Simulation summary

D1a WNi4, (101) top surface, current along [11-1], single crystal with fully diffuse surfaces by r2SCAN + a Boltzmann size-effect model (remark: not checked against measurements; its bulk resistivity comes from a calculation that missed its lab check) → ρ_film (5 nm, 295 K) 46.1 uOhm cm, ρ_film (10 nm, 295 K) 38.1 uOhm cm, ρ_film (20 nm, 295 K) 34.0 uOhm cm
orthorhombic YCoSi2 (Cmcm, orthorhombic), (110) top surface, current along [001], single crystal with fully diffuse surfaces by r2SCAN + a Boltzmann size-effect model (remark: not checked against measurements; its bulk resistivity comes from a calculation that missed its lab check) → ρ_film (5 nm, 295 K) 22.8 uOhm cm, ρ_film (10 nm, 295 K) 19.4 uOhm cm, ρ_film (20 nm, 295 K) 17.5 uOhm cm
monoclinic CoGe (C2/m, monoclinic), (011) top surface, current in that plane and perpendicular to [01-1], single crystal with fully diffuse surfaces by r2SCAN + a Boltzmann size-effect model (remark: not checked against measurements; its bulk resistivity comes from a calculation that missed its lab check) → ρ_film (5 nm, 295 K) 105 uOhm cm, ρ_film (10 nm, 295 K) 77.2 uOhm cm, ρ_film (20 nm, 295 K) 62.6 uOhm cm
monoclinic Ni3Sn4 (C2/m, monoclinic), (011) top surface, current along [01-1], single crystal with fully diffuse surfaces by r2SCAN + a Boltzmann size-effect model (remark: not checked against measurements; its bulk resistivity comes from a calculation that missed its lab check) → ρ_film (5 nm, 295 K) 30.4 uOhm cm, ρ_film (10 nm, 295 K) 21.2 uOhm cm, ρ_film (20 nm, 295 K) 16.4 uOhm cm
orthorhombic TaIr (Pmma, orthorhombic), (010) top surface, current in that plane and perpendicular to [001], single crystal with fully diffuse surfaces by PBEsol + a Boltzmann size-effect model (remark: not checked against measurements; its bulk resistivity comes from a calculation that missed its lab check; the lattice has imaginary phonons at 295 K in one or more functionals) → ρ_film (5 nm, 295 K) 53.1 uOhm cm, ρ_film (10 nm, 295 K) 49.0 uOhm cm, ρ_film (20 nm, 295 K) 47.0 uOhm cm
rhombohedral Ni2AuSn4 (R-3m, rhombohedral), (11-20) top surface, current along [1-100], single crystal with fully diffuse surfaces by r2SCAN + a Boltzmann size-effect model (remark: not checked against measurements; its bulk resistivity comes from a calculation that missed its lab check) → ρ_film (5 nm, 295 K) 15.9 uOhm cm, ρ_film (10 nm, 295 K) 12.4 uOhm cm, ρ_film (20 nm, 295 K) 10.3 uOhm cm